Simulation summary

formula	symmetry	system	expt.	theory	remark	result
MoO3	P4/nmm	-	-	DFT (PBEsol)	-	Γ-point frequency of the computational cell's topmost phonon branch 986.8 cm^-1
CdHgZn3S5	R3m	(11-20) surface, 7.8 Å film	-	Stillinger-Weber (force field)	-	surface energy per unit area 0.97 J/m^2
α-CsCl	Pm-3m, No. 221	-	band gap = 8.3 eV	DFT (r2SCAN)	-	computed band-gap energy 5.91 eV
ordered Sn0.1Si0.4Ge0.5	Cm, No. 8	-	-	DFT (PBEsol)	-	N(E) within ~0.4 eV of EF 0.077 states/eV per atom
LuScSi2O7	C2	P substituting for O (site 3 of 4), 1 in 21	-	DFT (PBEsol)	-	cell length a 6.755 Å; lattice parameter b 8.701 Å; lattice constant c 4.750 Å; mean distance between the dopant and its 2 nearest neighbours 2.172 Å; lattice volume change on a per-atom basis 3.253 %
SrCa3Pb12	Im-3m	neutral N interstitial, 32-atom cell, from the pure elements	-	TPSS	doubtful: it includes the strain energy of another functional's geometry	formation enthalpy 3.11 eV
A15 Nb3Ga	Pm-3n, No. 223	-	-	RPBE	-	N(E) within ~0.4 eV of EF 1.243 states/eV per atom
As4 Hf5 Mn1	C2/m, No. 12	-	-	SevenNet-l3i5 (machine-learned potential)	-	average volume per atom 18.3 Å3/atom
SnSi3	Pmn21	-	-	DFT (r2SCAN)	-	cell length a 4.037 Å; lattice parameter b 8.098 Å; lattice constant c 5.713 Å
wurtzite CdS(11-20) surface	-	thickness t = 6.2 Å	CdS (P63mc): ionisation energy = 7.21 eV	PBEsol+D3	-	IP 5.99 eV
Mo1 S4 Ta1	P-6m2, No. 187	antimony-for-sulfur substitution (SbS) (next to 3 Ta), substituted fraction x = 1/16	-	rev-vdW-DF2	-	cell length a 3.218 Å; lattice constant c 12.72 Å; mean distance between the dopant and its 3 nearest neighbours 2.933 Å; lattice volume change on a per-atom basis 2.010 %
ordered In0.75Al0.25N	R3m, No. 160	neutral aluminum antisite on the indium site (AlIn) (site 3 of 3), 32 atoms per supercell, pure elements as reference	-	DFT (PBE)	-	formation enthalpy -2.72 eV
Ga3 N8 V3	Pm, No. 6	silicon-for-nitrogen substitution (Si_N) (site 3 of 8), substituted fraction x = 1/16	-	DFT-LDA	doubtful: it includes the strain energy of another functional's geometry	substitution energy 1.95 eV
Sr2AgO4	I4/mmm	(001) surface, 6.2 Å film	-	DFT-LDA	doubtful	N(E) within ~0.2 eV of EF 0.198 states/eV per atom
C4 Ta3 Ti1	Pm-3m, No. 221	chlorine-for-carbon substitution (ClC) (next to 6 Ta), substituted fraction x = 1/16	-	DFT (r2SCAN)	doubtful	substitution energy 3.41 eV
hexagonal ZnTe(10-10) surface	P6_3mc, No. 186	thickness t = 3.8 Å	ZnTe (F-43m): surface energy = 0.56 J/m² ((110) face, fracture energy, fracture experiments)	PET-MAD-S 1.6 (machine-learned potential)	-	surface energy per unit area 0.27 J/m^2